Simulation summary

Calculations on tetragonal InNb2Hf (P4/mmm, tetragonal) with PET-OMat-S (machine-learned potential) yield a V/N of 19.9 Å3/atom.